r2SCAN molecular dynamics run on Si0.5Ge0.5(100)-(2×1), with one H on each dimer atom, then modified (H replaced by F: 6.5 per nm²), recoil ejection of SiF3 from the surface, 3.594 eV of recoil energy imparted along the outward normal to the entire SiF3 moiety, attached via 1 Si–Ge bond with its Si lying 0.98 Å beneath the topmost atom, 1.22 nm² simulation cell, 0 K, single run finished: greatest force pulling the SiF3 back = 2.04 eV/Å, rise of the SiF3 at the greatest force = 0.65 Å, angle of its flight from the normal (as the SiF3 comes clear) = 26 degrees, kinetic energy of its lateral motion (as the SiF3 comes clear) = 0.04 eV, kinetic energy of its rotation and vibration (as the SiF3 comes clear) = 0.02 eV, kinetic energy of the slab (as the SiF3 comes clear) = 0.25 eV